adsorbate-free β-Si3N4(0001), Si atom (in C6H17N2Si; bonded to 2 C and 2 N, and to N of the surface) of reacted SiMe2(NMe2)2 (split into C6H17N2Si (on N and Si) and H (on N)), adsorbed at a surface density of 0.67 × 10¹⁴ per cm²; PBEsol ΔSCF on r2SCAN+rVV10 geometries (remark: not checked against measurements; the surface is metastable, as it has a lower form; other products may be lower); Si 2p3/2 binding energy shift with respect to Si bound to 2 N and 2 C in gas-phase bis(dimethylamino)dimethylsilane: 1.61 eV